DFT results

| compound | system | method | remark | energy relative to the polar Pca21 film [meV per formula unit] |
|---|---|---|---|---|
| antipolar orthorhombic (Pbca) HfO2 with Ti on 6.25% of the cation sites | clamped to the polar phase's (001) plane at -1% biaxial strain, in its own lowest orientation, one quasi-random Hf30Ti2O64 cell | r2SCAN | not checked against measurements | -19.5 |